Computed values

C6H6ClNO (P21)
functional: r2SCAN+D3(BJ)
formation enthalpy: -0.22 eV atom⁻¹

Ba2SH2 (I4/mmm)
functional: DFT-r2SCAN
formation enthalpy: -1.29 eV atom⁻¹

orthorhombic C10H6As4O4 (Fmmm)
functional: DFT (LDA)
remark: doubtful: it includes the strain energy of another functional's geometry
formation enthalpy: -0.12 eV atom⁻¹

monoclinic Al2InBAs4 (Cm)
functional: LAK
remark: doubtful: it includes the strain energy of another functional's geometry
formation enthalpy: -0.20 eV atom⁻¹

trigonal Cu3W2Ti2 (P3m1)
functional: DFT-PBEsol
formation enthalpy: 0.04 eV atom⁻¹

YGaCO (P63mc)
functional: SevenNet-l3i5 (machine-learned potential)
formation enthalpy: -1.37 eV atom⁻¹

trigonal NiRuFe8 (P3m1)
functional: DFT-PBEsol
formation enthalpy: 0.05 eV atom⁻¹

tetragonal ScYSi (I4/mmm)
functional: DFT-r2SCAN
formation enthalpy: -0.74 eV atom⁻¹

monoclinic SnPbCdZnRb4 (Cm)
functional: DFT-r2SCAN
formation enthalpy: -0.25 eV atom⁻¹

trigonal Sn5Ge10C (P3m1)
functional: DFT-r2SCAN
formation enthalpy: 0.30 eV atom⁻¹

tetragonal CuAgSO4 (I-4)
functional: MACE-MPA-0 (machine-learned potential)
formation enthalpy: -1.00 eV atom⁻¹

tetragonal La5As4Sb (I4/mmm)
functional: DFT-PBEsol
formation enthalpy: -1.46 eV atom⁻¹

Mn4Fe4Co (I4/mmm)
functional: MACE-MPA-0 (machine-learned potential)
formation enthalpy: 0.05 eV atom⁻¹

hexagonal Mo6BaKS6 (P-6)
functional: DFT-r2SCAN
formation enthalpy: -1.03 eV atom⁻¹

tetragonal Y2SO6 (I-42m)
functional: AM05
formation enthalpy: -2.69 eV atom⁻¹

Ni5In (Cmmm), spins ferromagnetic
functional: WC
remark: doubtful: it includes the strain energy of another functional's geometry
formation enthalpy: 0.01 eV atom⁻¹